RPBE predicts that Bi at the Σ5 (001) twist grain boundary in bcc Mo (one solute atom per 0.99 nm²) (remark: the same calculation in r2SCAN missed its lab check) has an energy change on moving the solute from a substitutional site in bulk Mo to the most stable segregation site of -1.26 eV.